KPdNb3O9 in No. 30 by r2SCAN => volume 12.6 Å³ per atom
Cs2TiGeO5 in No. 146 by derived from HSE06, and from the study of self-trapping (r2SCAN, with the carrier's self-interaction removed), with any spin-orbit correction => theoretical band gap, with any spin-orbit shift, less the depth of the self-trapped electron's level 3.21 eV
KLiAgSbSe2S2 in No. 5 by r2SCAN+rVV10 => formation energy -0.71 eV per atom
Ti3Al5 in No. 12 by r2SCAN => net magnetic moment 0.00 μB per atom
Hf5C3N2(10-110) in No. 166 by r2SCAN => adsorption energy of whole NH3 in r2SCAN -0.93 eV
ThPt3Al2 in No. 191 by r2SCAN => bulk modulus 179 GPa
Sc6Co8Ni8Si7 in No. 225 by r2SCAN => density 6.35 g/cm³, cohesive energy 5.19 eV/atom, states at Fermi level 0.767 per eV per atom
KAgSnTe2 in No. 62 by r2SCAN+rVV10 => net magnetic moment 0.00 μB per atom
BiMg2ScO6 in No. 146 by PBEsol => theoretical least direct gap 1.91 eV
BPSeS2 in P-1 by r2SCAN+rVV10 => density 3.03 g/cm³, energy above competing phases 0 meV/atom, cohesive energy 4.06 eV/atom
AgCu3In4Te8 in No. 1 by r2SCAN+rVV10 => bulk modulus 50 GPa
ZrGeSi(116) in No. 141 by r2SCAN => surface energy 1.39 J/m²
mercury(II) metavanadate in No. 2 by r2SCAN+rVV10 => shear modulus 20 GPa, Young's modulus 54 GPa
Li6Mg6In6Te17Se in No. 1 by HSEsol => net magnetic moment 0.00 μB per atom
Cd2In2Se5 in No. 6 by r2SCAN+rVV10 => bulk modulus 38 GPa
Mg5RhPd5Pb in P4/nmm, (001) surface by RPBE => adsorption energy of H by RPBE -0.08 eV
Li6Bi7Te14(3-1-24) in No. 148 by r2SCAN+rVV10 => work function 5.13 eV
Ga4Al2SbAs5 in No. 156 by HSE06 => theoretical band gap 0.53 eV
Zr3Ir3SiP2 in P-62m by r2SCAN => energy above competing phases 16 meV/atom, states at Fermi level 0.47 per eV per atom
Ga2TiO5(023) in No. 63 by r2SCAN => surface energy 0.98 J/m²
Au5Al12Si in No. 12 by r2SCAN => bulk modulus 114 GPa
TaMnAl6 in No. 123 by r2SCAN => formation energy -0.28 eV per atom
Rh3Au2Al4 in I4/mmm by r2SCAN => density 10.46 g/cm³, cohesive energy 5.03 eV/atom, states at Fermi level 0.256 per eV per atom
Zn2Al3Sb3Te2 in No. 5 by r2SCAN+rVV10 => static permittivity that screens a point charge 11.4